Calculated properties

With DFT (r2SCAN), we obtain for K3Bi2(PO4)3 (C2/c) a nearest-neighbour P–O distance of 1.53 angstrom, a nearest-neighbour Bi–O distance of 2.25 angstrom and a nearest-neighbour K–O distance of 2.65 angstrom. Calculations on CaNi2Pd (R-3m) with DFT (r2SCAN) yield a Ni–Ni nearest-neighbor distance of 2.49 angstrom, a nearest-neighbour Ni–Pd distance of 2.54 angstrom, a nearest-neighbour Ca–Ni distance of 2.90 angstrom and a nearest-neighbour Ca–Pd distance of 2.90 angstrom. With DFT (r2SCAN), we obtain for Nb3W2Mo3 (Immm) a nearest-neighbour W–Mo distance of 2.75 angstrom, a nearest-neighbour Nb–Mo distance of 2.77 angstrom, a nearest-neighbour Nb–W distance of 2.77 angstrom and a Nb–Nb nearest-neighbor distance of 2.78 angstrom. With r2SCAN+rVV10, we obtain for Pb2CuO2BrCl (Cm) a nearest-neighbour Cu–O distance of 1.88 angstrom, a nearest-neighbour Pb–O distance of 2.33 angstrom, a nearest-neighbour Cu–Cl distance of 2.61 angstrom and a nearest-neighbour Cu–Br distance of 2.77 angstrom. With DFT (r2SCAN), we obtain for FrIn(SeO4)2 (P-3) a nearest-neighbour Se–O distance of 1.62 angstrom, a nearest-neighbour In–O distance of 2.15 angstrom and a nearest-neighbour Fr–O distance of 3.23 angstrom. Calculations on Zr2IrSi (Amm2) with DFT (r2SCAN) yield a nearest-neighbour Ir–Si distance of 2.56 angstrom and a nearest-neighbour Zr–Ir distance of 2.75 angstrom. Calculations on ordered Na0.2Li0.8I (I4/mmm) with r2SCAN+rVV10 yield a nearest-neighbour Li–I distance of 2.93 angstrom and a nearest-neighbour Na–I distance of 3.04 angstrom. Calculations on NaTlSrI4 (Imma) with r2SCAN+rVV10 yield a nearest-neighbour Na–I distance of 3.14 angstrom, a nearest-neighbour Sr–I distance of 3.21 angstrom and a nearest-neighbour Tl–I distance of 3.39 angstrom. With DFT (r2SCAN), we obtain for NaH3As2O7 (C2/m) a nearest-neighbour H–O distance of 0.97 angstrom, a nearest-neighbour As–O distance of 1.62 angstrom and a nearest-neighbour Na–O distance of 2.29 angstrom. With r2SCAN+rVV10, we obtain for Rb4Y3PaSe8 (R-3m) a nearest-neighbour Y–Se distance of 2.89 angstrom, a nearest-neighbour Pa–Se distance of 2.92 angstrom and a nearest-neighbour Rb–Se distance of 3.38 angstrom. Calculations on W2MoSe4S2 (P3m1) with r2SCAN+rVV10 yield a nearest-neighbour Mo–S distance of 2.42 angstrom and a nearest-neighbour W–Se distance of 2.52 angstrom. Calculations on MgZr4Te8 (C2/m) with r2SCAN+rVV10 yield a nearest-neighbour Zr–Te distance of 2.88 angstrom and a nearest-neighbour Mg–Te distance of 2.89 angstrom. With DFT (r2SCAN), we obtain for CaAg4Ga2 (R-3m) a nearest-neighbour Ag–Ga distance of 2.64 angstrom and a nearest-neighbour Ca–Ga distance of 3.20 angstrom. Calculations on MnTiCl6 (P-31m) with r2SCAN+U+rVV10 yield a nearest-neighbour Ti–Cl distance of 2.36 angstrom and a nearest-neighbour Mn–Cl distance of 2.52 angstrom. Calculations on RbCdInBi2 (I-4m2) with r2SCAN+rVV10 yield a nearest-neighbour Cd–Bi distance of 3.02 angstrom, a nearest-neighbour In–Bi distance of 3.02 angstrom and a nearest-neighbour Rb–Bi distance of 3.87 angstrom. With r2SCAN+rVV10, we obtain for C5H11IN2OS (P-1) a nearest-neighbour H–O distance of 0.98 angstrom, a nearest-neighbour H–N distance of 1.02 angstrom, a nearest-neighbour C–H distance of 1.08 angstrom, a nearest-neighbour C–N distance of 1.32 angstrom, a C–C nearest-neighbor distance of 1.35 angstrom and a nearest-neighbour C–S distance of 1.73 angstrom. Calculations on K2Li2SeS (P4mm) with DFT (r2SCAN) yield a nearest-neighbour Li–S distance of 2.55 angstrom, a nearest-neighbour Li–Se distance of 2.61 angstrom, a nearest-neighbour K–Li distance of 3.21 angstrom and a nearest-neighbour K–Se distance of 3.30 angstrom. Calculations on Cs3CaNp2O9 (P-3m1) with DFT (r2SCAN) yield a nearest-neighbour Np–O distance of 1.97 angstrom, a nearest-neighbour Ca–O distance of 2.46 angstrom and a nearest-neighbour Cs–O distance of 3.08 angstrom. With DFT (r2SCAN), we obtain for BaSr2In4 (Immm) an In–In nearest-neighbor distance of 2.98 angstrom, a nearest-neighbour Sr–In distance of 3.47 angstrom and a nearest-neighbour Ba–In distance of 3.67 angstrom. Calculations on La2FePdO6 (C2/m) with r2SCAN+U yield a nearest-neighbour Fe–O distance of 1.97 angstrom, a nearest-neighbour Pd–O distance of 2.02 angstrom and a nearest-neighbour La–O distance of 2.36 angstrom. With DFT (r2SCAN), we obtain for Na3PaO4 (Cmmm) a nearest-neighbour Pa–O distance of 2.05 angstrom and a nearest-neighbour Na–O distance of 2.33 angstrom. Calculations on SrPd7Sb2P2 (C2/m) with DFT (r2SCAN) yield a nearest-neighbour Pd–P distance of 2.27 angstrom, a nearest-neighbour Pd–Sb distance of 2.67 angstrom and a nearest-neighbour Sr–Pd distance of 2.96 angstrom. With r2SCAN+rVV10, we obtain for NH4CaBr3 (P21) a nearest-neighbour N–H distance of 1.02 angstrom, a nearest-neighbour H–Br distance of 2.42 angstrom and a nearest-neighbour Ca–Br distance of 2.85 angstrom. With r2SCAN+rVV10, we obtain for RbCrSnSe4 (Pm) a nearest-neighbour Cr–Se distance of 2.55 angstrom, a nearest-neighbour Sn–Se distance of 2.67 angstrom and a nearest-neighbour Rb–Se distance of 3.39 angstrom. With DFT (r2SCAN), we obtain for Hf2Si (Pnma) a nearest-neighbour Hf–Si distance of 2.80 angstrom. Calculations on ZrNbN2 (Pbcm) with DFT (r2SCAN) yield a nearest-neighbour Nb–N distance of 2.20 angstrom and a nearest-neighbour Zr–N distance of 2.24 angstrom. With r2SCAN+U, we obtain for Ba4CaU3O12 (C2/m) a nearest-neighbour U–O distance of 2.05 angstrom, a nearest-neighbour Ca–O distance of 2.33 angstrom and a nearest-neighbour Ba–O distance of 2.67 angstrom. Calculations on ZrFe2Zn20 (Fd-3m) with DFT (r2SCAN) yield a nearest-neighbour Fe–Zn distance of 2.44 angstrom, a Zn–Zn nearest-neighbor distance of 2.55 angstrom and a nearest-neighbour Zr–Zn distance of 2.98 angstrom. With r2SCAN+rVV10, we obtain for Fr2NaPmCl6 (Fm-3m) a nearest-neighbour Pm–Cl distance of 2.70 angstrom, a nearest-neighbour Na–Cl distance of 2.72 angstrom and a nearest-neighbour Fr–Cl distance of 3.83 angstrom. Calculations on LaZn3In (Cmme) with DFT (r2SCAN) yield a Zn–Zn nearest-neighbor distance of 2.46 angstrom, a nearest-neighbour Zn–In distance of 2.74 angstrom and a nearest-neighbour La–Zn distance of 3.21 angstrom. Calculations on Ra2NiNpO6 (Fm-3m) with r2SCAN+U yield a nearest-neighbour Np–O distance of 2.08 angstrom, a nearest-neighbour Ni–O distance of 2.13 angstrom and a nearest-neighbour Ra–O distance of 2.98 angstrom. With DFT (r2SCAN), we obtain for NbFeCo (Imma) a nearest-neighbour Fe–Co distance of 2.41 angstrom and a nearest-neighbour Nb–Co distance of 2.78 angstrom.